Sc3SiSe (space group P21/m)
functional: PBEsol
bulk elastic modulus: 77 GPa

BaZn2AsSb (100) surface (space group P4/nmm), 7.3 Å film
functional: mBEEF
remark: doubtful: it includes the strain energy of another functional's geometry
surface energy: 0.44 J m-2

Nb2V3Rh (space group P63/mmc), Zr_Nb, 1 in 12
functional: r2SCAN
unit-cell edge length a: 5.021 Å
cell length c: 8.372 Å
average bond length at the dopant site (16 nearest neighbors): 3.016 Å
relative change in mean atomic volume: 0.710 %

HfTiNb2Ge2 (space group Fmm2)
functional: r2SCAN
average volume per atom: 17.6 Å³/atom

Ag2S3 (space group Fdd2)
functional: HSE06
calculated Eg: 1.96 eV

Pt3Pd2Cu (space group P-3m1)
functional: SCAN+rVV10
density of states within about 0.2 eV of the Fermi energy: 1.427 states/eV per atom

Ta2W3Si10 (space group C2/m)
functional: HSE06
calculated Eg: 0.00 eV

La2IrAgZn (space group P-1), neutral Zn_La (3-fold site), 30-atom cell
functional: r2SCAN
density of states within about 0.4 eV of the Fermi energy: 0.611 states/eV per atom

Hf3Nb2C3N2 (space group I4/mmm), (110) surface, 9.0 Å film
functional: LDA
remark: doubtful: it includes the strain energy of another functional's geometry
surface energy: 1.99 J m-2

Hf5Cr3Zn4N4 (space group Cm)
functional: r2SCAN
calculated Eg: 0.00 eV

Ti2Pd3In (space group P-3m1)
functional: r2SCAN
unit-cell edge length a: 4.495 Å
cell length c: 11.18 Å

SrRhIrGe2 (space group I-4m2), neutral Rh vacancy, 25-atom cell
functional: PBEsol
density of states within about 0.4 eV of the Fermi energy: 0.354 states/eV per atom

Ag3Bi3ZrS8 (space group R-3m)
functional: HSE12
calculated widest DOS gap near the Fermi level EF: 1.505 eV
calculated HOMO-LUMO energy gap ΔEHL: 1.505 eV

Ca2MgS3 (space group Immm)
functional: PBEsol
bulk elastic modulus: 66 GPa

TaNb2Mo5 (space group I4/mmm), (100) surface, 11.2 Å film
functional: HSE06
calculated Eg: 0.00 eV

LaHfRh2 (110) surface (space group P4/mmm), 6.9 Å film
functional: r²SCAN+SOC
calculated Eg: 0.00 eV

B6C (space group R-3m), Ge_C, 1 in 8
functional: HSE06
density of states within about 0.4 eV of the Fermi energy: 0.095 states/eV per atom

CrB2 (chromium diboride) (space group P63/mmc)
functional: MS0
density of states within about 0.4 eV of the Fermi energy: 0.328 states/eV per atom

Fe2HfF8 (110) surface (space group I-42m), 10.4 Å film
functional: HSE06
maximum local spin moment: 3.609 μB

Hf2Ni3CuAl2 (space group P3m1), (11-20) surface, 10.2 Å film
functional: LDA
remark: doubtful: it includes the strain energy of another functional's geometry
surface energy: 2.36 J m-2

MgSO4 (magnesium sulphate) (space group I41/amd), (110) surface plane, 11.6 Å film
functional: HSE06
calculated direct band gap: 7.176 eV

Rb3MnH5 (space group I4/mcm), neutral H vacancy (1-fold site), 36-atom cell
functional: r2SCAN
remark: not the ground state; doubtful: the run may have ended in a false, metastable or unconverged electronic or spin state
total magnetic moment per cell: 19 μB

Sr2Zn2Sb2O (space group P63/mmc), neutral V_Sr (6-fold site), 42-atom cell
functional: r2SCAN
average outward displacement of the defect's nearest neighbors: -0.030 Å
largest displacement of a host atom: 0.062 Å

CdHgSe2 (010) surface (space group Cm), 8.7 Å film
functional: rev-vdW-DF2
E_vac − E_VBM: 5.51 eV